DFT results

Ga5PSb4 in Cm | PET-OMAD-S (machine-learned potential) | Voigt–Reuss–Hill shear modulus: 29.06 GPa | E_Hill: 73.68 GPa | VRH Poisson's ratio: 0.268 | HV (empirical estimate): 4.388 GPa | longitudinal acoustic velocity (polycrystalline average): 4.113 km/s | transverse sound velocity vt of the polycrystalline aggregate: 2.315 km/s